DFT results

| formula | space group | case | functional | result |
|---|---|---|---|---|
| SnSi7Ge8 | Pm | +1% biaxial strain in the (100) plane | PBEsol | longest distance from Si to its first shell of neighbours 2.458 Å; strain normal to the (100) plane -0.630 % |
| orthorhombic Mo3WSi8 | Immm, orthorhombic | (010) biaxial strain, ε = +1.5% | r²SCAN | longest distance from Si to its first shell of neighbours 2.661 Å; strain normal to the (010) plane -0.482 % |
| orthorhombic GeSi2O6 | C222, orthorhombic | - | PBE | longest distance from Si to its first shell of neighbours 1.627 Å |
| orthorhombic TiW2NbSi4 | Pmm2, orthorhombic | +0.8% [100] uniaxial strain | PBE | longest distance from Si to its first shell of neighbours 3.046 Å; mean transverse strain -0.244 % |
| orthorhombic TiVSi4 | Amm2, orthorhombic | (010) biaxial strain, ε = +2.4% | PBEsol | longest distance from Si to its first shell of neighbours 3.210 Å; strain normal to the (010) plane -1.748 % |
| orthorhombic SiCO4 | C222_1, orthorhombic | -2.4% [001] uniaxial strain | PBEsol | longest distance from Si to its first shell of neighbours 1.638 Å; mean transverse strain 0.341 % |
| WGeSi | Cmmm | - | PBE | longest distance from Si to its first shell of neighbours 2.736 Å |
| monoclinic PbSi3C2Ge2 | Cm, monoclinic | (001) biaxial strain, ε = -0.5% | PBEsol | longest distance from Si to its first shell of neighbours 1.944 Å; strain normal to the (001) plane 0.273 % |
| monoclinic ZrTi6PtSi8 | Pm, monoclinic | +0.75% [001] uniaxial strain | r²SCAN | longest distance from Si to its first shell of neighbours 3.249 Å; mean transverse strain -0.223 % |
| GeSi2 | Imm2 | - | PBEsol | longest distance from Si to its first shell of neighbours 2.400 Å |
| orthorhombic SnSiO4 | Pmn2_1, orthorhombic | (001) biaxial strain, ε = +2.4% | PBE | longest distance from Si to its first shell of neighbours 1.954 Å; strain normal to the (001) plane -2.390 % |
| orthorhombic Ca3SiSe | Imma, orthorhombic | - | r²SCAN | longest distance from Si to its first shell of neighbours 3.016 Å |
| gamma-Li2BeSiO4 | - | (001) biaxial strain, ε = -1% | PBEsol | longest distance from Si to its first shell of neighbours 1.647 Å; strain normal to the (001) plane 0.840 % |
| monoclinic Hf2ZrSiO8 | Cm, monoclinic | pressurized to 5 GPa | PBE | longest distance from Si to its first shell of neighbours 1.857 Å; change in volume -7.128 % |
| monoclinic GeSi2N4 | P2_1/m, monoclinic | (010) biaxial strain, ε = +1% | PBEsol | longest distance from Si to its first shell of neighbours 1.758 Å |
| orthorhombic tridymite (SiO2) | C222_1, orthorhombic | (001) biaxial strain, ε = +0.75% | PBEsol | longest distance from Si to its first shell of neighbours 1.621 Å; strain normal to the (001) plane 0.054 % |
| orthorhombic HfTiSi2 | Cmmm, orthorhombic | pressurized to 20 GPa | PBEsol | longest distance from Si to its first shell of neighbours 2.838 Å; change in volume -11.14 % |
| Ni4Sn3Si | Pm | +1.5% biaxial strain in the (010) plane | r²SCAN | longest distance from Si to its first shell of neighbours 2.488 Å; strain normal to the (010) plane -2.156 % |
| PtNiSi2 | Pmn21 | +1.2% uniaxial strain along [100] | PBEsol | longest distance from Si to its first shell of neighbours 2.752 Å; mean transverse strain -0.451 % |
| monoclinic GeSi3 | Cm, monoclinic | (001) biaxial strain, ε = -3% | PBEsol | longest distance from Si to its first shell of neighbours 2.400 Å; strain normal to the (001) plane 1.452 % |
| orthorhombic TaIrSi2 | Pmn2_1, orthorhombic | - | PBE | longest distance from Si to its first shell of neighbours 2.787 Å |
| monoclinic SnGe2SiO8 | P2/m, monoclinic | (001) biaxial strain, ε = +0.5% | PBEsol | longest distance from Si to its first shell of neighbours 1.859 Å; strain normal to the (001) plane -0.565 % |
| orthorhombic SiGe | Imm2, orthorhombic | (010) biaxial strain, ε = +1% | PBEsol | longest distance from Si to its first shell of neighbours 2.417 Å; strain normal to the (010) plane -0.450 % |
| orthorhombic W3GeSi5 | Fmm2, orthorhombic | pressurized to 16 GPa | r²SCAN | longest distance from Si to its first shell of neighbours 2.604 Å; change in volume -6.017 % |